DFT results

an AsCdInS(112̄0) slab [R3m] (t_film = 12.7 Å) was studied in GGA-PBEsol, where its E_vac − E_VBM equals 5.31 eV.
Within r²SCAN, a neutral O interstitial in Zr2Ti3C5 [R-3m] (40-atom cell, from the pure elements) is found to have a formation energy E_f of 0.90 eV.